When gaseous SO(OH)2 (name: sulfurous acid) is calculated with ωB97X-D3(BJ), the partial charge per OH group (Hirshfeld) is -0.04 e, the Hirshfeld charge of the sulfur atom is 0.44 e and the Hirshfeld partial charge on the oxygen bearing no hydrogen is -0.35 e.